{"compound": "VNi2Si", "space_group": "P21/m", "system": "at 20 GPa", "method": "MS2", "mean density of states in a window of roughly ±0.2 eV centred on E_F [states/eV per atom]": 0.580}